NbTa2 [P-3m1] / PBEsol / electronic density of states near the Fermi level (within about 0.2 eV) 1.296 states/eV per atom / mean Fermi speed 4.572 10⁵ m/s
HgAlO2 [R-3m], pressure: 8 GPa / PBEsol / electronic density of states near the Fermi level (within about 0.2 eV) 0.329 states/eV per atom / mean Fermi speed 3.955 10⁵ m/s
NbMo [Cmmm] / PBEsol / electronic density of states near the Fermi level (within about 0.2 eV) 0.606 states/eV per atom / mean Fermi speed 7.880 10⁵ m/s
Cr2MnFe [P4/mmm] / PBE (remark: doubtful) / electronic density of states near the Fermi level (within about 0.2 eV) 1.212 states/eV per atom / mean Fermi speed 2.193 10⁵ m/s / degree of spin polarisation around EF 47.72 % / largest single-site spin moment (m_max) 1.443 Bohr magnetons